Simulation summary

r2SCAN meta-GGA run on Sc₂RuZn₃ (R3̄m), (101̄1)-oriented surface (remark: on the second side of (10−11), with the saddle 0.87 eV below the gas) finished: barrier to splitting gaseous N2 in r2SCAN = 0.00 eV
r2SCAN meta-GGA run on ThMn₃Al₂ (Cmmm), (010)-oriented surface (remark: on the ThMn side of (010), nearest to Mn) finished: barrier to splitting gaseous N2 in r2SCAN = 0.02 eV